Computed values

formula & space group & system & method & remark & Q_eff(V_W, ⟂ c, 300 °C) = E_f + Em [eV] & effective activation energy for Si interstitial-mediated diffusion in the basal plane at 300 °C (formation + migration) [eV] \\
\hline
W5Si3 & I4/mcm & 0.2 at.% excess W & RPBE + dilute-defect thermodynamics & the same calculation in r2SCAN missed its lab check on diffusion in compounds & 4.72 & 6.50 \\